Computed values

crystal, symmetry, system, functional, remark, result
ScCu5, P6/mmm, "Ag substituting for Cu (6-fold site), 1 in 30", PET-MAD-S 1.6 (machine-learned potential), -, substitutional energy 0.46 eV
monoclinic Ta3NbRu5Co, Cm, -, DFT-HSE06, doubtful: it includes the strain energy of another functional's geometry, formation energy from the elements -0.39 eV/atom
tetragonal Hf4ZrC4, I4/m, "phosphorus replacing carbon (PC), 1 in 16", DFT-HSE06, doubtful: it includes the strain energy of another functional's geometry, substitutional energy 0.38 eV
monoclinic CsCl2 (010) surface, C2/m, 7.1 Å film, DFT-HSE06, -, E_vac − E_VBM 5.84 eV
Ga4N2AsSb, P-4m2, "neutral Ga-on-As antisite, 32-atom cell", DFT-r2SCAN, -, mean radial displacement of the defect's first coordination shell (positive outward) -0.010 Å; largest atomic shift in the host crystal 0.075 Å
orthorhombic Pd3InSn2 (100) surface, Cmcm, 12.2 Å film, DFT-PBEsol, -, electronic DOS in a window of about ±0.2 eV centered on the Fermi energy 0.478 states/eV per atom
rhombohedral NiAu4Sn10 (10-11) surface, R-3m, 7.9 Å film, DFT-r2SCAN, -, work function 4.42 eV
monoclinic K3NaAu2Bi2, Pm, -, DD-PBE0, -, calculated largest spacing between adjacent energy levels near the Fermi level 1.071 eV; calculated electronic gap between occupied and empty levels 1.071 eV
rhombohedral SrNiSi2 (11-20) surface, R3m, 5.8 Å film, mBEEF, -, work function 3.41 eV
monoclinic Y2Fe2CSi2, C2/m, -, DFT-HSE06, -, formation energy from the elements -0.37 eV/atom
rhombohedral Sr2RhZn (11-20) surface, R3m, 8.6 Å film, BLYP, doubtful, electronic DOS in a window of about ±0.2 eV centered on the Fermi energy 0.566 states/eV per atom
tetragonal MgTaPt2 (110) surface, P4/mmm, 12.1 Å film, rev-vdW-DF2, -, electronic DOS in a window of about ±0.2 eV centered on the Fermi energy 0.609 states/eV per atom
monoclinic Y3Sc2AlN6 (010) surface, C2/m, 14.7 Å film, DFT-r2SCAN, -, surface formation energy 2.39 J/m2
Hf2SnSSe5, P3m1, "Al substituting for Sn, 1 in 4", DFT (LDA), "doubtful: the moment doesn't fit the electron count, so bands are partly filled on this k-mesh", net μ_spin per cell 0.636 μ_B; maximum local spin moment 0.043 μ_B
rhombohedral Ta3In2Se6 (10-11) surface, R32, 15.1 Å film, DFT-r2SCAN, -, work function 4.12 eV
monoclinic Ba2Pt6SnGe, C2/m, "neutral vacant barium site (VBa), 30-atom cell, from the pure elements", optB88-vdW, doubtful: it includes the strain energy of another functional's geometry, defect formation enthalpy ΔH_f 4.53 eV